Task: estimate the DFT-PBEsol result for a substitutional H impurity at the O site (site 1 of 2) in CdBi2PbO6 in R3 (1 in 24).
Answer: net spin moment of the cell 1 μB and largest spin moment on one atom 0.182 μB

Task: estimate the PBEsol0 result for a substitutional Cd impurity at the Ga site (site 2 of 3) in In5Ga3Se7S in P1 (1 in 6) (remark: doubtful).
Answer: net spin moment of the cell 0.500 μB and largest spin moment on one atom 0.056 μB

Task: estimate the DFT-PBEsol result for a substitutional Ru impurity at the vanadium site in B-vanadia in C2/c (1 in 8).
Answer: net spin moment of the cell 3 μB

Q: What does DFT-PBEsol give for a substitutional I impurity at the S site (site 2 of 3) in GeS2 (germanium(IV) sulfide) in Fdd2 (1 in 24)?
A: The net spin moment of the cell is 1 μB and the largest spin moment on one atom is 0.200 μB.

Task: estimate the r²SCAN+D4 result for a neutral vacancy on the Cd sublattice in MgCdZn2O4 in Cmmm (32-atom cell).
Answer: net spin moment of the cell 1.967 μB and largest spin moment on one atom 0.157 μB

Q: What does DFT-r2SCAN give for neutral At on the Te site in Rb2TeAt6 in I4/m (36-atom cell)?
A: The net spin moment of the cell is 1 μB and the largest spin moment on one atom is 0.277 μB.

Task: estimate the DFT-r2SCAN result for Cl substituting for S in a sheet of SrS2O6 (25% Cl).
Answer: net spin moment of the cell 1 μB and largest spin moment on one atom 0.172 μB

Task: estimate the DFT (LDA) result for a neutral vacancy on the Tl sublattice in TlO3Cl in R3m (35-atom cell) (remark: doubtful).
Answer: net spin moment of the cell 0.001 μB and largest spin moment on one atom 0.000 μB

Q: What does HLE17 give for a substitutional Se impurity at the O site (site 1 of 4) in HfVSi2O7 in C2 (1 in 21)?
A: The net spin moment of the cell is 9 μB and the largest spin moment on one atom is 2.772 μB.

Task: estimate the optB88-vdW result for a substitutional Ir impurity at the Ta site in Ba2AlTaO6 (barium aluminum tantalate) in Fm-3m (1 in 4).
Answer: net spin moment of the cell 2 μB and largest spin moment on one atom 0.960 μB

Q: What does DFT (LDA) give for a neutral Ge vacancy in WGeAs in C2/m (36-atom cell)?
A: The net spin moment of the cell is 0.011 μB and the largest spin moment on one atom is 0.003 μB.

Q: What does DFT-r2SCAN give for a substitutional Cs impurity at the Ba site in Ba4O3 in P-43m (1 in 16) (remark: doubtful: the moment doesn't fit the electron count, so bands are partly filled on this k-mesh)?
A: The net spin moment of the cell is 0.852 μB and the largest spin moment on one atom is 0.026 μB.

Q: What does DFT-r2SCAN give for P substituting for O (next to 1 Fe and 3 Ti) in FeTi2O5 in Cmcm (1 in 30)?
A: The net spin moment of the cell is 25 μB and the largest spin moment on one atom is 3.710 μB.

Q: What does r²SCAN+rVV10 give for a substitutional Co impurity at the Mn site in Ca2MnSbO6 in P2_1/m (1 in 4) (remark: not the ground state; doubtful: the moment doesn't fit the electron count, so bands are partly filled on this k-mesh)?
A: The net spin moment of the cell is 14.29 μB and the largest spin moment on one atom is 3.385 μB.

Task: estimate the rSCAN result for a neutral vacancy on the Na sublattice in NaMnO4 (sodium permanganate) in P2_1/c (24-atom cell).
Answer: net spin moment of the cell 1 μB and largest spin moment on one atom 0.257 μB

Task: estimate the DFT-PBEsol result for a substitutional Mg impurity at the Ta site in Ta2VO6 in P4_2/mnm (1 in 8) (remark: not the ground state).
Answer: net spin moment of the cell 9 μB and largest spin moment on one atom 1.676 μB